| Crystal | Symmetry | Functional | Result |
|---|---|---|---|
| Be2Mn2Al3Rh5Se16 | P2, no. 3 | r2SCAN | volumetric mass density 5.88 g/cm³; formation energy ΔEcp relative to the most competing phases 20 meV/atom; atomisation energy per atom 4.06 eV per atom |
| ZnSc8Ti9N18 | P4/mmm, no. 123 | r²SCAN, for the best-conducting or the mean polarisation | first plasmon energy Ep (best-conducting or mean polarisation) 1.64 eV |
| CsInTe2 | I4/mcm, no. 140 | r²SCAN+rVV10 | E_f -0.92 eV per atom |
| Fe7Ge3S13 | Cc | r2SCAN | volumetric mass density 3.30 g/cm³; formation energy ΔEcp relative to the most competing phases 144 meV/atom; atomisation energy per atom 3.95 eV per atom |